Computed values

compound, space group, method, electron effective mass [m_e], expt.
Rb2GeO2S, P-1, DFT (r2SCAN), 0.43, -
zinc-blende InSb, No. 216, r2SCAN+rVV10, 0.01, electron mass = 0.0136 m_e (direct gap minimum)
Ba4Sb2SiSe11, No. 36, r2SCAN+rVV10, 0.66, -
C12H15ClO3, No. 2, r2SCAN+rVV10, 16.00, -
KSrCrBr6, No. 163, r2SCAN+U+rVV10, 20.00, -
CsNa2InBr6, R3, r2SCAN+rVV10, 0.82, -
Rb2BiUTe4, No. 10, r2SCAN+rVV10, 0.30, -
Ba2LaAuO6, No. 225, DFT (r2SCAN), 0.46, -